Simulation summary

crystal; symmetry; theory; result
Rb2LaPrO4; P2/m; r2SCAN meta-GGA; "hole effective mass m_h* at 3° from [100] 1.1 m₀; hole effective mass along the b axis 1.8 m₀; hole effective mass at 3° from the normal to the ab plane 3.7 m₀"
K3Na2LiTeO6; #9; r2SCAN meta-GGA; "hole effective mass m_h* at 19° from [100] 5.1 m₀; hole effective mass at 19° from the normal to the ab plane 12 m₀; hole effective mass along the b axis 39 m₀"
BaPrSn2S6; #26; r2SCAN meta-GGA; "a-axis hole effective mass 3.1 m₀; hole eff. mass (c direction) 4.3 m₀; hole effective mass along the b axis 31 m₀"
TlCaErBr6; #163; r2SCAN+rVV10; "valence-band hole effective mass within the ab plane 0.82 m₀; hole eff. mass (c direction) 0.77 m₀"
C12H17FN2O3; #2; r2SCAN+rVV10; "m* of holes at 28° from the normal to (100) 4.4 m₀; hole effective mass along [110] 7.0 m₀"
MnPdPtO6; #163; r2SCAN meta-GGA; "valence-band hole effective mass within the ab plane 4.0 m₀; hole eff. mass (c direction) 3.3 m₀"
Sr(OH)I; #12; r2SCAN meta-GGA; "hole effective mass along the b axis 0.51 m₀; effective hole mass 5° away from the [10−1] direction 9.5 m₀; hole effective mass at 22° from the normal to the ab plane 23 m₀"
C10H8Cl2MnN2; Pban; r2SCAN+rVV10; "hole eff. mass (c direction) 3.4 m₀; a-axis hole effective mass 40 m₀"
C2H6Cd3I6N2O2; #58; r2SCAN+rVV10; "hole eff. mass (c direction) 0.31 m₀; hole effective mass along the b axis 2.3 m₀"
TlBa2Cu2CmO7; #25; r2SCAN meta-GGA; "hole eff. mass (c direction) 2.6 m₀; a-axis hole effective mass 2.6 m₀"
CsZnCmS3; #63; r2SCAN+rVV10; "a-axis hole effective mass 0.77 m₀; hole effective mass along the b axis 6.3 m₀; hole eff. mass (c direction) 9.0 m₀"
K2NpPuBr8; #2; r2SCAN+rVV10; "effective hole mass 5° away from the [110] direction 26 m₀; effective mass of holes at 6° to the c-axis 47 m₀"